r²SCAN+rVV10 gives a bilayer of GaSe-type Ga2SSe (Se-Ga-Ga-S from the bottom) on H-MoTe2 with its upper layer shifted 5/6 of the cell's long diagonal from AbA AbbA stacking (sites lettered from the bottom, anions in capitals, strained to a common lattice, AbA BccB is at 1/3) (remark: not checked against measurements) an energy relative to AbA BccB stacking of 45.58 meV per unit cell, a vertical separation between the closest atomic planes of neighboring layers of 3.826 Å and a potential step ΔV (upper minus lower vacuum) of -180.7 mV.